[evGW0@r2SCAN] Ba2ZnO3 in Immm, uniaxial [100] strain of -1%: calculated VBM–CBM gap = 2.18 eV
[GGA-PBEsol] Cr5Ge3C in P63/mcm, uniaxial [0001] strain of -1.2%: total magnetic moment per atom = 0.35 μB per atom